PBEsol on r²SCAN geometries gives Al on Ti's site (in the electrode's outer plane that the polarization points towards; nearest its centre are Al at 0.0 Å, N at 2.0 Å and N at 2.3 Å) in a stack of orthorhombic Hf0.5Zr0.5O2 between TiN(111) electrodes (remark: atoms' shifts narrowly missed their lab check; one small model of the interface; includes a wider rearrangement of the stack; atoms move off their sites; the stack's own moments are left out) an initial-state Ti 2p binding-energy shift caused by the defect (one atom 3.2 Å from the defect's centre) of 0.05 eV, an initial-state N 1s binding-energy shift caused by the defect (one atom 3.5 Å from the defect's centre) of 0.06 eV and an initial-state N 1s binding-energy shift caused by the defect (one atom 3.6 Å from the defect's centre) of -0.32 eV.

PBEsol on r²SCAN geometries predicts that interstitial N (2.1 Å into the amorphous HfO2 from the electrode's outer plane; nearest its centre are N at 0.0 Å, Ti at 1.9 Å and Hf at 2.1 Å) in a stack of amorphous HfO2 and amorphous SiO2 between TiN(001) electrodes with 1.7 more O per nm² (remark: atoms' shifts narrowly missed their lab check; one small model of the interface; includes a wider rearrangement of the stack) has an initial-state Ti 2p binding-energy shift caused by the defect (one atom 1.9 Å from the defect's centre) of 0.21 eV, an initial-state Hf 4f binding-energy shift caused by the defect (one atom 2.1 Å from the defect's centre, the lower in value of 2 sorts there) of -0.51 eV, an initial-state Hf 4f binding-energy shift caused by the defect (one atom 2.1 Å from the defect's centre, the higher in value of 2 sorts there) of -0.15 eV, an initial-state O 1s binding-energy shift caused by the defect (one atom 2.7 Å from the defect's centre) of -0.32 eV, an initial-state O 1s binding-energy shift caused by the defect (one atom 2.8 Å from the defect's centre) of -0.49 eV and an initial-state N 1s binding-energy shift caused by the defect (one atom 2.9 Å from the defect's centre, the lower in value of 2 sorts there) of -0.41 eV.

PBEsol on r²SCAN geometries gives interstitial F (2.3 Å into the electrode from the electrode's outer plane; nearest its centre are F at 0.0 Å, Ti at 2.2 Å and Ti at 2.2 Å) in a stack of TiN(001)/amorphous HfO$_{2}$/TiN(001) with an excess of 5.2 O atoms nm⁻² (remark: atoms' shifts narrowly missed their lab check; one small model of the interface; the stack has a lower, rebuilt form; includes a wider rearrangement of the stack; atoms move off their sites; a lower structure may be missing) an initial-state Ti 2p binding-energy shift caused by the defect (one atom 2.9 Å from the defect's centre) of -0.38 eV, an initial-state N 1s binding-energy shift caused by the defect (mean over 2 atoms 2.9 Å from the defect's centre, the lower in value of 2 sorts there) of 0.00 eV, an initial-state N 1s binding-energy shift caused by the defect (mean over 3 atoms 2.9 Å from the defect's centre, the higher in value of 2 sorts there) of 0.05 eV, an initial-state N 1s binding-energy shift caused by the defect (mean over 2 atoms 3.0 Å from the defect's centre) of 0.02 eV and an initial-state N 1s binding-energy shift caused by the defect (one atom 3.1 Å from the defect's centre) of -0.10 eV.

PBEsol on r²SCAN geometries predicts that an N vacancy (4.3 Å into the electrode from the electrode's outer plane; nearest its centre are Ti at 2.2 Å, Ti at 2.2 Å and Ti at 2.2 Å) in a stack of TiN(001)/amorphous Al$_{2}$O$_{3}$/TiN(001) with an excess of 5.2 O atoms nm⁻² (remark: atoms' shifts narrowly missed their lab check; one small model of the interface; the stack has a lower, rebuilt form) has an initial-state Ti 2p binding-energy shift caused by the defect (mean over 4 atoms 2.2 Å from the defect's centre, the lower in value of 2 sorts there) of -0.33 eV, an initial-state Ti 2p binding-energy shift caused by the defect (mean over 2 atoms 2.2 Å from the defect's centre, the higher in value of 2 sorts there) of -0.18 eV, an initial-state N 1s binding-energy shift caused by the defect (mean over 10 atoms 3.0 Å from the defect's centre, the lower in value of 2 sorts there) of 0.06 eV and an initial-state N 1s binding-energy shift caused by the defect (one atom 3.0 Å from the defect's centre, the higher in value of 2 sorts there) of 0.10 eV.